hybrid DFT (HSE06) predicts that Pt2ZnGe2 in No. 164 (under 8 GPa pressure) has an electronic density of states near the Fermi level (within about 0.2 eV) of 0.213 states/eV per atom.

BLYP predicts that NiCu2 in P-3m1 has a heat of formation of 0.01 eV per atom.

HSE12s gives Nb8Au in No. 139 a volume of 17.7 Å³/atom.

MEAM (force field) predicts that Pt2Al in No. 51 (biaxially strained by -3% in the (100) plane) has a volume of 14.2 Å³/atom.

DFT (PBEsol) gives Pd6AuCu2Sn3 in No. 47 (biaxially strained by -1.5% in the (010) plane) a volume of 15.4 Å³/atom.

DFT (r2SCAN) predicts that FeBi2O6 in Pnnm has an electronic density of states near the Fermi level (within about 0.4 eV) of 0.267 states/eV per atom, a spin polarization near the Fermi level of 2.54 % and a highest spin magnetic moment among all atomic sites of 2.275 μ_B.

AM05 predicts that BaSrAgBi in No. 216 (biaxially strained by -1% in the (111) plane) has a strain energy of 1.426 meV atom⁻¹ and a direction-averaged in-plane stress σ_ip (positive for tension) of -0.658 GPa.

SevenNet-0+D3(BJ) (machine-learned potential) gives Rb4HfTe4 in No. 121 an elastic stiffness coefficient c11 of 17.40 GPa, an elastic stiffness coefficient c12 of 5.65 GPa, an elastic stiffness coefficient c13 of 5.77 GPa, an elastic stiffness coefficient c33 of 17.28 GPa and an elastic stiffness coefficient c44 of -0.29 GPa.